Calculated properties

At the r²SCAN+rVV10 level, NaLi3Mg2Cd2Bi4 in P-42m shows a G of 22 GPa and an elastic modulus of 54 GPa.
At the r2SCAN meta-GGA level, Li3MgCu2GaSi in P-4m2 shows a calculated band gap Eg of 0.00 eV.